Computed values

## NbPV (#157)
HSE03 results
electronic density of states near the Fermi level (within about 0.4 eV): 0.507 states/eV per atom